rev-vdW-DF2 predicts that Ni(CH2CHCH)Cp adsorbed on Al-terminated Ni2Al3(10-11) (remark: some starts fell apart, so it may be short-lived) has a nearest surface Al distance from adsorbate Ni of 2.31 Å, a nearest surface Al distance from adsorbate C of 2.08 Å, a longest carbon-carbon bond length in the adsorbate of 1.47 Å and a longest Ni–C bond in the adsorbed species of 2.19 Å.